DFT results

bare Si(001)-2×1, band of the rock of SiH3 bonded to Si (mixed with the antisymmetric Si-C stretch of C bonded to four Si; rock of SiH2 bonded to C and Si; the higher in wavenumber of 2 such; one mode per cell) at the reacting site after the step Si2H6(g) → Si2H5* + H* (at the two atoms of one dimer (bare Si and bare C)), cell area 2.4 nm² by rev-vdW-DF2 (remark: the product may have lower forms; less sure, as it couples to atoms that were held) => harmonic frequency ω 509 cm^-1
alpha-quartz silica, native O interstitial next to a C substitutional on Si, charge +1, C1 symmetry, local vibrational mode: the 2nd highest of 2 by HSE06 at r2SCAN's lattice (remark: its lab check passed, but had no case like this) => harmonic frequency ω 1533 cm^-1